Computed values

Compound  Space group  Theory  Result
C₁₁H₁₆Cl₃N₃OV  P2₁  HSE06  highest V on-site moment magnitude within atom-centered spheres 0.70 μB; highest O on-site moment magnitude within atom-centered spheres 0.12 μB
Sr₃Ge₂Si₂  C2/m  r²SCAN  Re(ε) at 633 nm 6.8; imaginary part of the relative permittivity at 633 nm 11